formula; case; method; remark; result
amorphous In-Ga-O with In:Ga = 3:1; In atom (bonded to 6 O at 2.18 to 2.39 Å), no defects, quench #5; LAK on r2SCAN geometries; "such values missed their lab check, which had only other elements; a learned potential made the glass"; quadrupole coupling C_Q of ¹¹⁵In 176 MHz
amorphous In-Ga-O with In:Ga = 2:1; "In atom (bonded to 6 O; to 4 O without the defect; 2.80 Å from the defect) at interstitial H (charge +1; as a hydroxyl; nearest metals In at 2.6 Å, In at 2.8 Å, In at 2.8 Å, Ga at 3.3 Å and In at 3.6 Å)"; HSE06 on r2SCAN geometries; "such values missed their lab check, which had only other elements; a learned potential made the glass"; quadrupole coupling C_Q of ¹¹⁵In -200 MHz
amorphous In-Zn-O with In:Zn = 5:1; In atom (bonded to 6 O at 2.08 to 2.40 Å), no defects, quench #3; r2SCAN with semicore states; "such values missed their lab check, which had only other elements; a learned potential made the glass"; quadrupole coupling C_Q of ¹¹⁵In -283 MHz
amorphous In-Zn-O with In:Zn = 2:1; "In atom (bonded to 5 O; to 6 O without the defect; 3.80 Å from the defect) at interstitial H (charge -1; as a hydroxyl; nearest metals Zn at 2.5 Å, In at 2.6 Å, In at 2.6 Å, Zn at 2.7 Å and In at 2.9 Å)"; r²SCAN; "such values missed their lab check, which had only other elements; a learned potential made the glass; it may ionize in a larger cell; metals trap two of the electrons, and in HSE06 such forms are almost never as stable as charge +1; includes a lasting rearrangement of the glass"; "quadrupole coupling C_Q of ¹¹⁵In 182 MHz; field-gradient asymmetry η 0.58"